First-principles data

When Y2CF2 in P-3m1 (at 300 K) is calculated with DFT (r2SCAN), the frequency at which the normalised accumulated lattice thermal conductivity for 100 nm crystallites reaches 50% is 123 1/cm and the frequency at which the normalised accumulated lattice thermal conductivity for 100 nm crystallites reaches 90% is 252 1/cm.
We ran r²SCAN+rVV10 on CdAs2 in Pna21 and found that its rms displacement u_rms of Cd along [100] at T = 298 K is 0.125 angstrom, its rms displacement of Cd along the b axis at 298 K is 0.129 angstrom, its Cd c-axis RMS displacement at 298 K is 0.131 angstrom, its rms displacement u_rms of As along [100] at T = 298 K is 0.112 angstrom, its rms displacement of As along the b axis at 298 K is 0.107 angstrom and its As c-axis RMS displacement at 298 K is 0.108 angstrom.
When orthorhombic YAsSe in #62 is calculated with r²SCAN+SOC (remark: The undoped crystal's own electrons and holes change the coefficient by 10 μV/K or more up to 10¹⁹ per cm³ at 300 K, up to 10²⁰ at 600 K and up to 10²⁰ at 900 K, and the second set's often at heavier doping and lower temperature too. Those values, of which some even have their sign reversed, hang on the gap, and on giving electrons and holes the same relaxation time. r2SCAN usually makes a gap too narrow. HSE06 gives these bands a gap of 0.10 eV), the thermoelectric power of the undoped crystal parallel to the c axis at 300 K is 114 μV/K, the thermoelectric power of the undoped crystal parallel to the c axis at 600 K is 28 μV/K and the thermoelectric power of the undoped crystal parallel to the c axis at 900 K is -42 μV/K.
When orthorhombic WYN3 in #40 is calculated with r²SCAN+SOC, the number density of carriers of each sign without doping at 900 K is 5.8e+15 cm⁻³.
When cubic ordered Ga0.875Al0.125P in #216 is calculated with DFT (r2SCAN), the single-axis rms displacement u_rms (Ga, 298 K) is 0.083 angstrom, the single-axis rms displacement u_rms (Al, 298 K) is 0.083 angstrom and the single-axis rms displacement u_rms (P, 298 K) is 0.079 angstrom.
We ran DFT (r2SCAN) on tetragonal Sn2Rh2La in #129 and found that its Drude plasma energy is 4.0 eV, its rms electron speed at EF is 0.45 ×10⁶ m/s, its N(EF) for both spins is 0.64 per eV per atom, its electron–phonon coupling constant λ is 0.54, its transport EPC parameter is 0.56 and its median phonon energy weighted by α_tr²F(ω)/ω is 9.0 meV.
We ran DFT (r2SCAN) on triclinic NbCuO3F in #2 (remark: without LO-TO splitting) and found that its ω_max(Γ) is 940 1/cm.
When orthorhombic VBaS3 in #36 is calculated with DFT (r2SCAN), the NN V–S separation is 2.14 angstrom and the NN Ba–S separation is 3.27 angstrom.